[PET-MAD-S 1.6 (machine-learned potential)] Al2SeS (Pmn21): softest optical mode frequency at q = 0 (negative if unstable) = 67.08 cm⁻¹